At the DFT-r2SCAN level, Cd2GeTe4 (space group #82) shows a ΔHf of -0.34 eV per atom.

According to DFT-r2SCAN, Lu8AgGe3O20 (space group #1) has a cell volume per atom of 13.4 Å³ per atom.

At the DFT-r2SCAN level, Bi11AsF36 (001) (space group #5) shows a surface energy σ of 0.33 J/m^2.

At the DFT-HSE06 level, wallisite TlPbCuAs2S5 shows a calculated minimum vertical gap between the valence and conduction bands of 2.23 eV.

According to DFT-r2SCAN, Mg2RhCu3 (space group #166) has a bulk elastic modulus of 120 GPa.

At the r²SCAN+rVV10 level, beta-tin (space group #141) (no spin) shows a ΔHf of 0.07 eV per atom. In the lab, Sn (gray, Fd-3m) shows a formation enthalpy of -0.0217 eV/atom (298 K).

At the DFT-HSE06 level, Y3In2Ga3O12 (space group #230) shows a magnetization M of 0.00 Bohr magnetons per atom.

At the B3LYP level, AlSn15O32 (space group Fmmm) shows a ΔHf of -1.69 eV per atom.